Calculated properties

Task: estimate the DFT (r2SCAN) result for LiBa$_{3}$Ta$_{2}$O$_{11}$B$_{2}$F (Amm2) (remark: without LO-TO splitting).
Answer: highest Γ-point phonon frequency 1376 1/cm

Q: What does hybrid DFT (HSE06) give for Ti$_{3}$ZrO$_{8}$ (P2/c) (remark: without LO-TO splitting)?
A: The highest Γ-point phonon frequency is 871 1/cm.

Q: What does DFT (r2SCAN) give for TaRbO$_{3}$ (Fd$\bar{3}$m) (remark: without LO-TO splitting)?
A: The highest Γ-point phonon frequency is 861 1/cm.

Q: What does DFT (r2SCAN) give for Zn$_{5}$Ba$_{2}$O$_{7}$ (Cmc2$_{1}$) (remark: without LO-TO splitting)?
A: The highest Γ-point phonon frequency is 660 1/cm.